Simulation summary

With r2SCAN+rVV10, we obtain for Ra3Ba5Pb4 [Pm] a computed gap's slope with the logarithm of the volume of -0.58 eV, a gap's slope with pressure of 30.5 meV per GPa and a computed least direct gap's slope with the logarithm of the volume of -0.58 eV. With r²SCAN, we obtain for europium(II) metaborate [Aea2] a computed gap's slope with the logarithm of the volume of -1.89 eV, a gap's slope with pressure of 30.7 meV per GPa, a computed least direct gap's slope with the logarithm of the volume of -1.89 eV and a growth of the moments for 1% more volume of 0.00 %.